Crystal  System  Theory  Remark  Solution energy (taking up rutile GeO2 and giving off monoclinic HfO2) [eV per Ge]
vacuum-separated Hf0.5Zr0.5O2 (001) slab containing 6 cation planes and constructed from the non-centrosymmetric orthorhombic structure (space group Pca2_1)  polar axis c, Hf and Zr in alternate planes, 1×2 cell, with 2 × (OH⁻ added on the positive face and H⁺ added on the negative face), doped with 1 Ge for Hf per 53 Å² cell, dopants in the outermost cation layer at the polarization's positive face  r2SCAN on r2SCAN+rVV10 geometries  not checked against measurements  -0.410